Ni3Sn-type InTi3
functional: vdW-DF2
DOS near E_F (about ±0.4 eV): 1.301 states/eV per atom

AgAuTiMg (F-43m), Ni at the Ag position, 1 out of 8
functional: DFT-r2SCAN
energy of substitution: -0.2 eV

ZnC (P6_3/mmc), Ni at the Zn position, doped with 6.25% nickel
functional: DFT-HSE06
DOS near E_F (about ±0.4 eV): 0.140 states/eV per atom

Sr2In3 (Fdd2)
functional: PET-OMAD-S (machine-learned potential)
lowest optical phonon frequency at Γ (imaginary shown as negative): 49.22 cm^-1